K3Rh(C2O4)2Cl2·4H2O in C2/m | r²SCAN | highest phonon frequency: 3730 cm-1 | highest longitudinal phonon frequency at gamma: 3730 cm-1 | mean phonon frequency: 781 cm-1 | Debye temperature of the mean phonon frequency: 1498 K | widest phonon gap: 1852 cm-1 | zero point energy: 145.2 meV/atom
tetragonal CaRh2Ge2 in I4/mmm, No. 139 | r²SCAN | vibrational free energy (50 K): 33 meV/atom | vibrational free energy (100 K): 30 meV/atom | vibrational free energy (200 K): 13 meV/atom | vibrational free energy (298 K): -15 meV/atom | vibrational free energy (600 K): -143 meV/atom | vibrational free energy (1000 K): -371 meV/atom